{"formula": "Mo(NH₃)I₃ on Mo/N-terminated β-Mo₂N(001)", "xc": "rev-vdW-DF2", "remark": "close to its periodic image, so may depend on the cell's size; some starts fell apart, so it may be short-lived", "net adsorbate charge (Bader partitioning of the electron density) [e]": -0.59, "adsorption-induced work function change at a coverage of one adsorbate per 1.08 nm² [eV]": -0.53, "maximum harmonic vibrational wavenumber of the adsorbate [cm^-1]": 3408}